Calculations on the reaction O-H* + GeH4 → O-GeH3* + H2 on dehydrated amorphous SiO2 with 1.4 free OH groups per nm² and strained, exposed Si atoms (1.45 nm² supercell) with r²SCAN+rVV10 (remark: this method missed its lab check on barriers; one patch of a glass that a learned potential made; the slab has a lower form) yield a ΔE‡ (from the adsorbed state) of 1.91 eV and an apparent barrier (transition state vs. separated reactants) of 1.60 eV.